Computed values

Fe2NiAs [I4/mmm] | GGA-PBEsol (remark: without LO-TO splitting) | highest-frequency Γ mode without LO–TO splitting 282 cm-1
RhPt2Pd8 [C2/m] | GGA-PBEsol (remark: without LO-TO splitting) | highest-frequency Γ mode without LO–TO splitting 217 cm-1
W2S2SeTe [Cm] | PET-OMat-S+D3(BJ) (machine-learned potential) (remark: without LO-TO splitting) | highest-frequency Γ mode without LO–TO splitting 413 cm-1
Au7Ag2 [P-31m] | GGA-PBEsol (remark: without LO-TO splitting) | highest-frequency Γ mode without LO–TO splitting 151 cm-1
Mg5SSe4 [Immm] | PET-OMat-S (machine-learned potential) (remark: without LO-TO splitting) | highest-frequency Γ mode without LO–TO splitting 306 cm-1
La3Bi2Te [Immm] | GGA-PBEsol (remark: without LO-TO splitting) | highest-frequency Γ mode without LO–TO splitting 135 cm-1
Fe2Te [P-3m1] | DFT-LDA (remark: without LO-TO splitting) | highest-frequency Γ mode without LO–TO splitting 327 cm-1
YMn2Si [R3m] | GGA-PBEsol (remark: without LO-TO splitting) | highest-frequency Γ mode without LO–TO splitting 412 cm-1
TiPt2 [Immm] | MEAM (force field) (remark: without LO-TO splitting) | highest-frequency Γ mode without LO–TO splitting 283 cm-1
CaRhSiN [P4/nmm] | GGA-PBEsol (remark: without LO-TO splitting) | highest-frequency Γ mode without LO–TO splitting 970 cm-1
AuInSn2 [R3m] | PET-OMAD-S (machine-learned potential) (remark: doubtful: it relaxed to a cell whose proportions differ from the given one's by over 8%; without LO-TO splitting) | highest-frequency Γ mode without LO–TO splitting 130 cm-1
Sc4RhPd2Ag [R-3m] | GGA-PBEsol (remark: without LO-TO splitting) | highest-frequency Γ mode without LO–TO splitting 249 cm-1
CaMgYZn [P4mm] | PET-OMAD-S (machine-learned potential) (remark: without LO-TO splitting) | highest-frequency Γ mode without LO–TO splitting 211 cm-1
PtAgBi2 [P-3m1] | GGA-PBEsol (remark: without LO-TO splitting) | highest-frequency Γ mode without LO–TO splitting 164 cm-1
Ba2Ag2AsSb [P-6m2] | GGA-PBEsol (remark: without LO-TO splitting) | highest-frequency Γ mode without LO–TO splitting 170 cm-1
Fe2CoPd3 [P4/mmm] | PET-OMat-S (machine-learned potential) (remark: without LO-TO splitting) | highest-frequency Γ mode without LO–TO splitting 236 cm-1